DFT results

A vanadium atom occupying a lead lattice site in rock-salt lead(II) selenide in Fm3̄m, No. 225 (on 1 of 16 sublattice sites) was studied in r²SCAN, where its substitution energy equals 0.22 eV.
Within LDA, a zinc atom occupying a gallium lattice site (next to 1 As and 3 Sb) in In₅Ga₂As₃Sb₄ in Cm, No. 8 (on 1 of 6 sublattice sites) (remark: doubtful: it includes the strain energy of another functional's geometry) is found to have a substitution energy of 0.40 eV.
Within HSE, an iron atom occupying a molybdenum lattice site in TiNbMo₂ in P4/mmm, No. 123 (on 1 of 16 sublattice sites) is found to have a substitution energy of 0.69 eV.
A mercury atom occupying a gallium lattice site in RuCoGaGe in F4̄3m, No. 216 (on 1 of 8 sublattice sites) was studied in r²SCAN, where its substitution energy equals 2.14 eV.
Within rMS-RPBEl, a cadmium atom occupying an aluminum lattice site (site 2 of 2) in D022 niobium trialuminide in I4/mmm, No. 139 (on 1 of 27 sublattice sites) (remark: doubtful: it includes the strain energy of another functional's geometry) is found to have a substitution energy of 1.05 eV.
Within GGA-PBEsol, a bismuth atom occupying an antimony lattice site in Sc₆SbS₄ in P2₁/m, No. 11 (on 1 of 4 sublattice sites) is found to have a substitution energy of 0.63 eV.
Within PET-OMat-S (machine-learned potential), a scandium atom occupying a lanthanum lattice site in double perovskite lanthanum zinc titanate (on 1 of 8 sublattice sites) is found to have a substitution energy of 1.11 eV.
Within GGA-PBEsol, a germanium atom occupying a bismuth lattice site (6-fold site) in pilsenite (Bi₄Te₃) (on 1 of 16 sublattice sites) is found to have a substitution energy of 0.37 eV.
An arsenic atom occupying a silicon lattice site (next to 4 Hf, 2 Si and 3 Zr) in HfZrSi₂ in Amm2, No. 38 (on 1 of 12 sublattice sites) was studied in GGA-PBEsol, where its substitution energy equals 0.53 eV.
Within PET-OMat-S+D3(BJ) (machine-learned potential), a gold atom occupying a mercury lattice site (site 1 of 2) in CdHgSe₂ in P1, No. 1 (on 1 of 8 sublattice sites) is found to have a substitution energy of 1.01 eV.
Co substituting for Ni in InNiSn in F-43m (1 in 8) was studied in GGA-PBEsol, where its substitution energy equals 0.53 eV.
Br substituting for Te in Hf5Te4 in I4/m (1 in 12) was studied in HSE (remark: doubtful: it includes the strain energy of another functional's geometry), where its substitution energy equals 1.01 eV.
Within rVV10, a selenium atom occupying a sulfur lattice site (site 4 of 8) in Ta₂NbWS₈ in P3m1, No. 156 (on 1 of 32 sublattice sites) is found to have a substitution energy of 0.66 eV.
Sn substituting for Al (site 2 of 4) in Mo3Al8 in C2/m (1 in 24) was studied in SG4, where its substitution energy equals 1.03 eV.
A zinc atom occupying an aluminum lattice site (next to 12 Al) in AuAl₇ in Fm3̄m, No. 225 (on 1 of 56 sublattice sites) was studied in SevenNet-0 (machine-learned potential), where its substitution energy equals 0.05 eV.
A tin atom occupying an aluminum lattice site (site 1 of 2) in Ba₂Al₃ in P1̄, No. 2 (on 1 of 18 sublattice sites) was studied in HSE, where its substitution energy equals -0.58 eV.